Computed values

| Crystal | Space group | Method | Remark | Magnetic moment per atom [Bohr magnetons per atom] |
|---|---|---|---|---|
| SrTe2 | Pa-3 | r²SCAN+U+rVV10 | - | 0.0 |
| L21 Pd2MnAl | - | r²SCAN | the magnetic order is undecided | 1.1 |
| Sr3CaTi4O12 | Pm | r²SCAN | - | 0.0 |
| NiSc2IrO6 | P2_1/c | r²SCAN+U | - | 0.1 |
| MoIrSi | Pnma | r²SCAN | - | 0.0 |
| Gd3Ag4Cd2 | I4/mmm | r²SCAN | the magnetic order is undecided | 0.0 |
| ScSe5 | Cmcm | r²SCAN | - | 0.0 |
| CaIn2P2 | P6_3/mmc | r²SCAN+rVV10 | - | 0.0 |
| YRuO3 | Pnma | r²SCAN | - | 0.0 |
| Ca2CoTeO6 | P2_1/c | r²SCAN+U | - | 0.0 |
| BaMn2O4 | Pbcn | r²SCAN+U | - | 0.0 |
| MgZnTi2O6 | R3 | r²SCAN | - | 0.0 |